Q: What does DFT (PBE) give for trigonal YSc2N3 (P-3m1, trigonal)?
A: The unit-cell parameter a is 3.290 Å, the lattice parameter c is 8.053 Å, the ρ_calc is 4.857 g/cc, the mean nearest-neighbour (NN) spacing is 2.311 Å and the shortest nearest-neighbor distance is 2.294 Å.

Task: estimate the HSE06 hybrid DFT result for the point defect Al_Ga in monoclinic In2GaSb2As (Cm, monoclinic) (1 in 6).
Answer: calculated occupied-unoccupied gap 0.000 eV

Q: What does DFT (PBE) give for the point defect V_O^{0} (next to 4 In) in cubic CuIn5O8 (F-43m, cubic) (28-atom cell, from the pure elements)?
A: The ΔEf is 3.60 eV.

Q: What does DFT (PBEsol) give for the (100) facet of ferroelectric orthorhombic HfO2 (10.5 Å film) (remark: doubtful: it includes the strain energy of another functional's geometry)?
A: The surface energy is 1.58 J m-2.

Task: estimate the optB88-vdW result for the (110) facet of tetragonal AgNiAl (I4mm, tetragonal) (10.6 Å film).
Answer: calculated band gap Eg 0.00 eV

Q: What does PET-OMAD-S (machine-learned potential) give for cubic antiperovskite Ba3NBi?
A: The average volume per atom is 33.0 Å³ per atom.

Experimentally, Na2Se (Fm-3m) has a formation enthalpy of -332.2 kJ/mol (powder, 298.15 K, aqueous solution calorimetry).
Task: estimate the DFT (PBEsol) result for antifluorite Na2Se (remark: doubtful: it includes the strain energy of another functional's geometry).
Answer: formation enthalpy -1.04 eV/atom

Q: What does r2SCAN+rVV10 give for the point defect O_i^{0} in orthorhombic Zr3NbN4 (Cmmm, orthorhombic) (32-atom cell, from the pure elements) (remark: doubtful: it includes the strain energy of another functional's geometry)?
A: The ΔEf is -0.13 eV.

Q: What does DFT (PBEsol) give for the point defect Si_Ge (next to 3 Ag and 6 Y) in trigonal YAgGe (P31m, trigonal) (1 in 9)?
A: The N(E) within ~0.4 eV of EF is 0.188 states/eV per atom.

Task: estimate the RPBE result for the point defect Mg_Al (site 1 of 2) in rhombohedral Hg3Al2S6 (R3, rhombohedral) (1 in 6) (remark: doubtful: it includes the strain energy of another functional's geometry).
Answer: substitution energy 0.67 eV

Task: estimate the DFT (PBEsol) result for the (100) surface of Cs5Sr2Sb3 (I4/mmm) (11.7 Å film).
Answer: mean nearest-neighbour (NN) spacing 3.566 Å, slab thickness between the outermost nuclei 10.57 Å and shortest nearest-neighbor distance 3.225 Å

Task: estimate the DFT-LDA result for the (11-20) facet of trigonal SnGe2SeTe2 (P3m1, trigonal) (6.3 Å film).
Answer: E_vac − E_CBM 4.42 eV

Task: estimate the optB86b-vdW result for the (11-20) facet of rhombohedral PbCdSSe (R3m, rhombohedral) (6.1 Å film).
Answer: IP 5.31 eV

Q: What does DFT (PBEsol) give for the point defect V_O^{0} (next to 1 Mg and 2 Mo) in hexagonal Mg2Mo3O8 (P63mc, hexagonal) (26-atom cell, from the pure elements)?
A: The ΔEf is 5.22 eV.

In experiments on Fe3O4 (Fd-3m), the ordered moment is 4 μB (powder, for Fe, 298 K, A (tetrahedral) site, room temperature uncertain).
Q: What does RPBE+U give for Fe3O4 (F-43m)?
A: The N(E) within ~0.4 eV of EF is 0.327 states/eV per atom, the spin polarisation near the Fermi level is -100 % and the maximum spin magnetic moment on a single atom is 4.332 μB.

Q: What does DFT (PBE) give for the (010) surface of Cd4S3Se (Cm) (8.5 Å film)?
A: The E_vac − E_CBM is 4.28 eV.